LaCeH₂S₂ [P6̄m2]
functional: DFT (r2SCAN)
dNN(Ce–H): 2.32 Å
dNN(La–H): 2.32 Å
dNN(Ce–S): 2.99 Å

intermetallic Ca₂Cu₄Ga₅ [Immm]
functional: DFT (r2SCAN)
dNN(Cu–Ga): 2.50 Å
dNN(Ca–Cu): 2.95 Å

Na₄SeO₅ [P1̄]
functional: DFT (r2SCAN)
dNN(Se–O): 1.71 Å
dNN(Na–O): 2.25 Å

MnSO₄ [Cmcm]
functional: r2SCAN+U
dNN(S–O): 1.46 Å
dNN(Mn–O): 2.11 Å

lithium copper germanide (Li₃Cu₂Ge₂) [R3̄m]
functional: DFT (r2SCAN)
dNN(Cu–Ge): 2.45 Å
dNN(Li–Cu): 2.55 Å
smallest lithium–lithium separation d_min: 2.60 Å

PdCu4Ga4 [I4/mmm]
functional: DFT (r2SCAN)
dNN(Pd–Ga): 2.57 Å
smallest copper–copper separation d_min: 2.59 Å

intermetallic U₂RhIn₈ [P4/mmm]
functional: DFT (r2SCAN)
dNN(Rh–In): 2.75 Å
smallest indium–indium separation d_min: 2.96 Å
dNN(U–In): 3.25 Å

sodium tin oxide (Na₄SnO₄) [Cmcm]
functional: DFT (r2SCAN)
dNN(Sn–O): 1.96 Å
dNN(Na–O): 2.24 Å

sodium plutonium bromide (Na₃PuBr₇) [Cm]
functional: r2SCAN+U
dNN(Pu–Br): 2.74 Å
dNN(Na–Br): 2.76 Å

CuNiMnS4 [Imma]
functional: DFT (r2SCAN)
dNN(Cu–S): 2.24 Å
dNN(Mn–S): 2.32 Å
dNN(Ni–S): 2.32 Å

intermetallic ScMgZnAl [Pmmm]
functional: DFT (r2SCAN)
dNN(Mg–Zn): 2.88 Å
dNN(Sc–Al): 2.88 Å

intermetallic Pd₅PtAg₄ [P4/mmm]
functional: DFT (r2SCAN)
dNN(Pd–Pt): 2.77 Å
smallest silver–silver separation d_min: 2.81 Å
smallest palladium–palladium separation d_min: 2.81 Å